DFT results

formula, symmetry, system, theory, remark, result
Nb4AsP3, Cm, "+3% biaxial strain in the (001) plane, other dimensions held", DFT-LDA, doubtful, D(E) averaged from about 0.2 eV below to about 0.2 eV above EF 0.170 states/eV per atom; strain energy 37.00 meV per atom
WReS2Se2, P-6m2, "ε_[1-100] = -1%, uniaxial", DFT-LDA, -, density of states at the Fermi energy 0.329 states/eV per atom
CuCd2ZnO4, P3m1, -, DFT (PBEsol), -, ρ 6.368 g/cm³; avg. NN distance rNN 2.034 Å; a 3.354 Å; c-axis length 11.18 Å; ⟨d⟩ from the Cu site to its 4 NNs 1.979 Å
Au3Pd2Cu2Al2, P3m1, +0.75% uniaxial strain along [0001], DFT (PBEsol), -, D(E) averaged from about 0.2 eV below to about 0.2 eV above EF 0.344 states/eV per atom; strain energy 0.374 meV per atom; uniaxial stress (tension positive) 1.091 GPa
Ni3Pt4Mn, P4mm, -, DFT (PBE), -, formation energy per atom -0.14 eV/atom
Fe3PbSn, R-3m, -, SevenNet-l3i5 (machine-learned potential), without LO-TO splitting, ω_max(Γ) 238 cm⁻¹
Zn2SrN2, P2/m, "ε_[100] = -1.6%, uniaxial", r2SCAN meta-GGA, -, a 4.008 Å; lattice parameter b 3.411 Å; c-axis length 5.635 Å; ρ 5.546 g/cm³; avg. NN distance rNN 2.091 Å; minimum distance from Sr to its nearest neighbors 2.632 Å
Y3Ag2AuMg3, Amm2, -, r2SCAN meta-GGA, -, mean atomic volume 23.1 Å³ per atom